Simulation summary

Task: estimate the PBEsol result for the (11-20) surface of KClF2 (R-3m) (6.5 Å film).
Answer: electron affinity χ 3.06 eV

Q: What does HSE06 give for the (110) surface of γ-CuI (F-43m) (10.5 Å film)?
A: The electron affinity χ is 2.67 eV.
Experimentally, CuI (F-43m) has an electron affinity of 3 eV.

Q: What does HSE12 give for the (001) surface of ordered Sn0.5Ge0.5O2 (C2/m) (7.4 Å thin film)?
A: The electron affinity χ is 5.09 eV.

Q: What does PBEsol+D3(BJ) give for the (100) surface of RbNaSe (P4/nmm) (9.6 Å film)?
A: The electron affinity χ is 1.91 eV.

Q: What does LDA give for a sheet of HgB2C8N8 (P-3m1) (1L)?
A: The electron affinity χ is 4.95 eV.

Task: estimate the r²SCAN result for the (010) surface of AuSnSbTe3 (P21/m) (4.3 Å thin film).
Answer: electron affinity χ 4.03 eV

Q: What does PBEsol give for the (001) surface of CaCO3-IIIb (P-1) (12.4 Å film)?
A: The electron affinity χ is 1.36 eV.

Task: estimate the TPSS result for the (110) surface of CsKPdH2 (I4mm) (6.0 Å thin film).
Answer: electron affinity χ 1.28 eV

Q: What does TASK give for a sheet of ordered W0.5Mo0.5SeTe (C2/m) (1L) (remark: doubtful)?
A: The electron affinity χ is 3.86 eV.

Task: estimate the HLE16 result for a sheet of Hf3PtS8.
Answer: electron affinity χ 6.64 eV

Q: What does LDA give for a sheet of CrPS3Te (C2/m) (2 layers thick)?
A: The electron affinity χ is 5.49 eV.

Q: What does HSE06 give for the (100) surface of PoGa2Se4 (I4/m) (11.3 Å film)?
A: The electron affinity χ is 4.40 eV.